DFT results

With LDA, we obtain for Ta<sub>2</sub>Pt (I4/mmm, #139) a DOS within ~0.2 eV of E<sub>F</sub> of 0.972 states/eV per atom and an average electron speed at the Fermi level of 3.864 10⁵ m/s.
Calculations on TaZr<sub>2</sub>W<sub>2</sub>Mo (Amm2, #38) with HSE yield a DOS within ~0.2 eV of E<sub>F</sub> of 0.762 states/eV per atom.